Simulation summary

K$_{2}$S$_{3}$O$_{6}$(0 1 2) in Pnma
functional: r2SCAN
surface energy per unit area: 0.2 J/m²

CaRh$_{3}$B$_{2}$(10$\bar{1}$0) in P6/mmm
functional: r2SCAN
surface energy per unit area: 1.9 J/m²

EuPdHg$_{2}$(0 1 0) in Cmcm
functional: r2SCAN+rVV10
surface energy per unit area: 0.9 J/m²

Fe$_{2}$Cd(2 1 0) in Fd$\bar{3}$m
functional: r2SCAN
surface energy per unit area: 1.6 J/m²

Mn$_{2}$Al$_{3}$(3 1 0) in P4$_{1}$32
functional: r2SCAN
surface energy per unit area: 1.6 J/m²

RbTbO2 in R-3m, (10-14) surface
functional: r2SCAN+rVV10
surface energy per unit area: 0.8 J/m²

PbSnS$_{2}$(0 0 1) in Pmc2$_{1}$
functional: r2SCAN+rVV10
surface energy per unit area: 0.3 J/m²

Ca2Al3Si in R-3m, (01-15) surface
functional: r2SCAN
surface energy per unit area: 0.9 J/m²

Cd$_{2}$Ge$_{2}$As$_{3}$P(3 1 0) in C2
functional: r2SCAN
surface energy per unit area: 0.7 J/m²

La$_{2}$Zr$_{2}$O$_{7}$ pyrochlore(2 1 1)
functional: r2SCAN
surface energy per unit area: 1.7 J/m²

CoTiO3 in R-3, (10-14) surface
functional: r2SCAN
surface energy per unit area: 1.0 J/m²

V5B6 in Cmmm, (151) surface
functional: r2SCAN
surface energy per unit area: 3.5 J/m²

ordered AgI$_{1.5}$Cl$_{0.5}$(0 1 0) in P$\bar{1}$
functional: r2SCAN+rVV10
surface energy per unit area: 0.2 J/m²

LiAlTiO$_{4}$(0 0 1) in P4$_{3}$22
functional: r2SCAN
remark: may be polar
surface energy per unit area: 1.5 J/m²

ZnBe$_{3}$Se$_{4}$(3 3 1) in P$\bar{4}$3m
functional: r2SCAN
surface energy per unit area: 0.7 J/m²

LaPt$_{2}$GaSi(1 0 1) in P4/nmm
functional: r2SCAN
surface energy per unit area: 1.3 J/m²